DFT results

[r²SCAN] MgZr3PdPt2In2 in Amm2: average Bader charge of Mg = 1.53 e, average Bader charge of Zr = 1.63 e, average Bader charge of Pd = -1.78 e, average Bader charge of Pt = -2.29 e, average Bader charge of In = -0.04 e
[r²SCAN] LiYSn in Pnma: total DOS at the Fermi energy calculated with SOC = 0.17 per eV per atom
[r2SCAN+rVV10] C10H18O6Zn in P21/c: average Bader charge of Zn = 1.46 e, average Bader charge of H = 0.17 e, average Bader charge of C = 0.29 e, average Bader charge of O = -1.25 e
[r2SCAN+U] BiMoO4 in Cmcm: bismuth 6s occupation number per atom = 1.8, bismuth 6s band centre (filled states only, Fermi level at zero) = -9.91 eV, bismuth 6p occupation number per atom = 1.3, bismuth 6p band centre (filled states only, Fermi level at zero) = -5.26 eV, molybdenum 4d occupation number per atom = 3.5, molybdenum 4d band centre (filled states only, Fermi level at zero) = -5.47 eV